Ti2VB2 [P4/mbm, #127] was studied in DFT-r2SCAN, where its elastic constant (C11) equals 412 GPa, its elastic constant (C12) equals 83.2 GPa, its elastic constant (C13) equals 109 GPa, its elastic constant (C33) equals 338 GPa, its elastic constant (C44) equals 183 GPa and its elastic constant (C66) equals 159 GPa.
Within DFT-r2SCAN, Pa3Ru2RhGa3 [P-62m, #189] is found to have a colour CIELAB (L*) of 77, a colour CIELAB (a*) of 0.00, a colour CIELAB (b*) of -1 and a colour CIELAB (C*) of 1.
Within DFT-HSE06, GaVMoO6 [P4_2nm, #102] is found to have a computed band gap of 1.83 eV.
Within DFT-r2SCAN, Ca6YS8 [Fm-3m, #225] is found to have a bulk modulus of 52 GPa.
Within r2SCAN+rVV10 shifted to the HSE06 gap, FrRb2Ag3As2 [R-3m, #166] is found to have a computed onset above band gap of 0.06 eV, an onset of direct absorption at 10 per μm of 2.38 eV, a direct absorption at 589 nm of 4.3 per μm and an efficiency of an ideal solar cell 0.5 μm thick by direct absorption of 24.9 %.
Within DFT-r2SCAN, Ba2Pt4Ge3Sb [P-4m2, #115] is found to have a width of hyperbolic range of 0.00 eV and a mean interband ε2 from 800 to 2500 nm of 31.
Within DFT-r2SCAN, NaLiCdF4 [Imma] is found to have a distance to the next valence band of 0.06 eV.
NdMnGe [P4/nmm] was studied in DFT-r2SCAN, where its plasma frequency equals 0.25 eV, its rms Fermi velocity equals 1.36 ×10⁵ m/s, its lowest plasma frequency equals 0.24 eV and its highest plasma frequency equals 0.26 eV.
Within r2SCAN + SOC, FeRhPtGa [I-4m2] is found to have a magnetic anisotropy constant of -5.81 MJ/m³, a magnetic anisotropy energy of -2.0 meV per magnetic atom and a spin magnetisation of 0.86 T.
Within DFT-r2SCAN, YZr6Sn4 [R-3m, #166] is found to have a reflectance (450 nm) of 44 %, a reflectance (550 nm) of 47 %, a reflectance (633 nm) of 47 % and a reflectance (650 nm) of 48 %.
CsRb2PuCl5 [Immm] was studied in r2SCAN+U, where its magnetisation equals 0.21 T.
Within r2SCAN+rVV10, hexagonal mercuric oxide is found to have a mean Bader charge (Hg) of 0.97 e and a mean Bader charge (O) of -0.97 e.
HfRhIrAl [F-43m, #216] was studied in DFT-r2SCAN, where its magnetisation equals 0.068 T and its spin polarisation at Fermi level equals -26 %.
Co2PtNb4Se12 [C2/m] was studied in r2SCAN+rVV10, where its mean Bader basin volume (Co) equals 11.2 Å³, its mean Bader basin volume (Pt) equals 20.5 Å³, its mean Bader basin volume (Nb) equals 13.0 Å³ and its mean Bader basin volume (Se) equals 25.9 Å³.
K5Ti3F14 [P4/mnc, #128] was studied in r2SCAN+U, where its distance to the next valence band of its spin equals 0.00 eV.
Within DFT-r2SCAN, MgIr4Zn2Ge [P4/mmm, #123] is found to have a states at the Fermi level per eV per atom of its element (Ir 5d) of 0.30, a states at the Fermi level per eV per atom of its element (Zn 3d) of 0.016, a states at the Fermi level per eV per atom of its element (Ge 4s) of 0.016 and a states at the Fermi level per eV per atom of its element (Ge 4p) of 0.14.